Computed values

## gas-phase reaction Al(CH3CH(CH2)CH3)2F → AlH(CH3CH(CH2)CH3)F + CH3C(CH2)CH3
transition-state theory on r2SCAN-D4//PBE0-D3(BJ) with Lindemann falloff results
remark: the same calculation in ωB97M-V missed its lab check on main-group rates; the saddle lies below the separated products
log10 of the rate constant in s⁻¹ (300 °C, in 100 Pa of N2): 3.8

## a-ZrO2, reaction Zr-O + H2O → Zr-OH + H-O of one molecule with one Zr-O bond, one typical bond, r = 2.02 Å, θ(Zr–O–Zr) = 107°/145° to it, nearest neighbors of attacked Zr: 7 O, of leaving O: 3 Zr
transition-state theory on r2SCAN+rVV10 results
remark: not checked against measurements; a learned potential made the glass; other bonds change too; the search is unsure in glasses with a metal; includes the molecule's move from another atom, where it may react more easily; rough, as the saddle's unstable mode wasn't resolved; the attacked bond doesn't fully break; no tunnelling or back reaction
log10 of the rate constant in s⁻¹ (once the molecule is beside the bond, 400 °C): 7.0
log10 of the rate constant in s⁻¹ (once the molecule is beside the bond, 900 °C): 10.0